Crystal	Symmetry	Case	Theory	Remark	Result
NbCu3 intermetallic	I4/mmm	-	PET-OMAD-S (machine-learned potential)	-	bulk modulus 165 GPa
KNa2SbO4	I-42m	on the lattice of RbNa2SbO4	RS-DDH	-	calculated band gap 6.19 eV
ScRhAu2 intermetallic	P4/mmm	-	LDA	-	formation energy -0.74 eV/atom
cadmium molybdenum nitride (Cd3MoN4)	Pmn2_1	-	r2SCAN	doubtful	hole mass (harmonic mean over directions) 1.353 m_e